Simulation summary

1. gaseous Y(NH2)(NMe2)2, name: amidobis(dimethylamido)yttrium: ωB97X-D3(BJ) zero-point energy 5.070 eV
2. gaseous Zr(NHMe)(NMe2)3, name: tris(dimethylamido)(methylamido)zirconium: ωB97X-D3(BJ) zero-point energy 8.128 eV
3. gaseous LaH(NMe2)2⁻, doublet, anion of: bis(dimethylamido)hydridolanthanum: ωB97X-D3(BJ) zero-point energy 4.466 eV
4. gaseous CoCp(PMe3), name: (cyclopentadienyl)(trimethylphosphine)cobalt: ωB97X-D3(BJ) zero-point energy 5.429 eV